DFT results

With r2SCAN, we obtain for a neutral Zn vacancy defect (site 2 of 3) in cadmium mercury zinc selenide CdHg2Zn3Se6 (Pmm2, #25) (24-atom cell) a mean outward shift of the defect site's first shell of neighbours of -0.084 Å and a largest shift of a host atom of 0.158 Å.

Calculations on a neutral Co antisite on the Al site (site 1 of 2) in Ir-Co-Al compound IrCo5Al2 (Amm2, #38) (32-atom cell, from the pure elements) with r2SCAN (remark: doubtful: the cells may differ in a second way, such as a distortion that only some of them made, so their differences needn't come from the stated change) yield a formation energy of 0.78 eV.

With PBEsol, we obtain for Cd substituting for Mg (site 2 of 2) in Mg3Sc9O2 (P-3m1) (1 in 6) a density of states within about 0.4 eV of the Fermi level of 0.963 states/eV per atom.

With HSE06, we obtain for a substitutional Al impurity at the Zn site (site 4 of 7) in Zn7S4Se3 (Cm, #8) (1 in 14) (remark: doubtful: the cell, or its vacuum, may be too small for this result) a substitution energy of 1.52 eV.

Calculations on a neutral O vacancy defect (site 1 of 4) in AsNbO4 (Pc, #7) (24-atom cell) with HSE06 yield a calculated widest gap near the Fermi level of 1.868 eV and a calculated gap between filled and empty levels of 1.868 eV.

Calculations on the Zr4GeC2As (11-20) surface (P-6m2, #187) (6.7 Å film) with LDA (remark: doubtful: it includes the strain energy of another functional's geometry) yield a surface energy of 2.21 J/m2.

Calculations on a substitutional Ga impurity at the Al site (site 3 of 7) in Al7P2AsSb4 (R3m, #160) (1 in 28) with r2SCAN yield a lattice constant a of 4.175 Å, a lattice constant c of 71.75 Å, a mean distance from the doped site to its 4 nearest neighbours of 2.610 Å and a change in volume per atom of -0.083 %.

With r2SCAN, we obtain for a neutral Ni vacancy defect (site 1 of 2) in platinum nickel germanide PtNi6Ge (P-6m2, #187) (24-atom cell) a density of states within about 0.4 eV of the Fermi level of 1.045 states/eV per atom, a spin polarisation near the Fermi level of -55.51 %, a net spin moment of the cell of 10.42 μB and a largest spin moment on one atom of 0.668 μB.

Calculations on an atomically thin sheet of Ag2CdP2S6 (C2/c, #15) (1 layer) with rVV10 yield an ionization potential of 6.23 eV.

With HSE06, we obtain for the (11-20) surface plane of zirconium palladium oxide ZrPd2O6 (P-31m, #162) (10.2 Å film) an electron affinity of 5.86 eV.

With optB88-vdW, we obtain for Nb5SeO (Cmmm, #65) a density of states within about 0.4 eV of the Fermi level of 0.721 states/eV per atom.

Calculations on Se substituting for O (next to 1 Mg and 3 Sn) in Mg3Sn2ZnO6 (Pm) (1 in 24) with rVV10 yield a substitution energy of 3.74 eV.